phonons alone in r2SCAN, at 300 K gives SrLa2Si2S2 in No. 166 (spin-orbit: if heavy) a r2SCAN electron-phonon resistivity at 300 K, SOC-corrected where applicable of 34.26 μΩ-cm and a r2SCAN electron mean free path at 300 K, including any spin-orbit correction of 8.8 nm.